Calculations on the gas-phase dissociation HfCp2Me → HfCp2 + CH3 with PBE0-D3(BJ)//ωB97X-D3(BJ) (remark: not checked against measurements; a ground state's spin is unsure) yield a BDE at 0 K of 3.10 eV.